Calculated properties

r2SCAN + T-matrix and Boltzmann transport gives calcium replacing zinc in ZnInGaO4 in R3m (single-mode relaxation time approximation, ordered lattice, neutral defects, n_def = 1e20 cm⁻³, T = 300 K) (remark: this method missed its lab check; the real, disordered material conducts heat much less well) a cutoff phonon mean free path for 50% accumulation of κ_lat of 160 nm.